First-principles data

At the SCAN level, BaFe2NbO6 (R3) shows a density of states within about 0.2 eV of the Fermi energy of 0.661 states/eV per atom and a highest spin moment of any atom of 3.792 Bohr magnetons.

At the MACE-MPA-0 (machine-learned potential) level, BaSrMn2O6 (P-6m2) (uniaxial strain ∥ [1-100]: -2.4%) (remark: not the ground state) shows a mean atomic volume of 13.6 Å3/atom.

According to MACE-MPA-0+D3(BJ) (machine-learned potential), Sc2YAlO6 (R3) has a lowest zone-center optical phonon frequency (negative if imaginary) of 160.4 cm⁻¹.

At the GGA-PBEsol level, ordered Sn0.25Ge0.75Te (Cm) (biaxially strained by -1.2% in the (001) plane) shows a ΔE vs. the undeformed cell of 0.868 meV per atom and a mean in-plane normal stress in the tension-positive convention of -0.280 GPa.